DFT results

When rhombohedral Ni$_2$CoCa (space group No. 166) is calculated with r2SCAN, the formation energy from the elements is -0.02 eV atom⁻¹. When monoclinic Pd$_3$Cu$_2$Te$_4$ (space group No. 14) is calculated with r²SCAN+rVV10, the formation energy from the elements is -0.22 eV atom⁻¹. We ran r²SCAN+rVV10 on Cu5InTe4 (space group P1) and found that its formation energy from the elements is -0.14 eV atom⁻¹. In the lab, TiN (Fm-3m) shows a formation enthalpy of -1.75 eV/atom (rock-salt (B1), 293 K). When rock-salt TiN (space group Fm-3m) is calculated with r2SCAN, the formation energy from the elements is -1.94 eV atom⁻¹. We ran r2SCAN on monoclinic Y$_2$Sr$_2$O$_5$ (space group No. 11) and found that its formation energy from the elements is -3.45 eV atom⁻¹. When tetragonal CrTeBr (space group No. 109) is calculated with r²SCAN+rVV10, the formation energy from the elements is -0.73 eV atom⁻¹. Experiment gives Bi2O3 (P21/c) a formation enthalpy of -577 kJ/mol (298 K). When Bi2O3 (space group P64) is calculated with r2SCAN, the formation energy from the elements is -1.03 eV atom⁻¹. When rhombohedral RuAlO$_3$ (space group No. 155) is calculated with r2SCAN, the formation energy from the elements is -2.09 eV atom⁻¹. We ran r²SCAN+U on TlFeO2 (space group R32) and found that its formation energy from the elements is -1.35 eV atom⁻¹. When CsK2Mg4Ga4(NO)F24·H2O (space group P1) is calculated with r2SCAN, the formation energy from the elements is -2.92 eV atom⁻¹. We ran r2SCAN on cubic Ni$_{12}$Fe$_8$V$_3$B$_6$ (space group No. 225) and found that its formation energy from the elements is -0.23 eV atom⁻¹. When orthorhombic InCoV$_4$CaSi (space group No. 63) is calculated with r2SCAN, the formation energy from the elements is -0.39 eV atom⁻¹.